First-principles data

| compound | symmetry | case | method | ΔEf [eV] |
|---|---|---|---|---|
| trigonal ordered AlAs0.5Sb0.5 | P3m1, #156 | neutral Al antisite on the As site (site 2 of 3), 48-site supercell, all Δμ = 0 relative to the elemental phases | MACE-MPA-0 (machine-learned potential) | 2.22 |